compound	space group	case	measured	method	result
Cs6PdSn2	R-3m	no spin	-	DFT-r2SCAN	density 4.28 g/cm³; cohesive energy per atom 1.76 eV atom⁻¹; total DOS at the Fermi energy 0.632 per eV per atom
Zr2TiN	Immm	antimony dissolved at low concentration	-	DFT-r2SCAN	Sb solution energy E_sol 1.20 eV; E_sol(Sb) at the solubility limit 3.50 eV; V(cell with one Sb solute) − V(pristine cell) 0.8 Å3
Nb7Si8PO32	Fmm2	-	-	DFT-r2SCAN	density 4.59 g/cm³; decomposition energy (negative if stable) 195 meV/atom; cohesive energy per atom 6.38 eV atom⁻¹
Ti4SiC2	Cmcm	-	-	DFT-r2SCAN	total magnetic moment per atom 0.00 μB per atom
Rb3InS3	C2/m	-	-	DFT-HSE06	computed energy band gap 3.35 eV
ScHf4C3N2	R-3m	-	-	DFT-r2SCAN	bulk modulus B 244 GPa
rock-salt tantalum carbide	-	no spin	TaC (NaCl type, Fm-3m): cohesive energy 8.49 eV per atom; TaC (cubic, Fm-3m): density 14.5 g/cm³ (293 K)	DFT-r2SCAN	density 14.43 g/cm³; cohesive energy per atom 8.44 eV atom⁻¹; total DOS at the Fermi energy 0.299 per eV per atom
LiLa(CN2)2	P21/m	-	-	DFT-HSE06	computed energy band gap 4.27 eV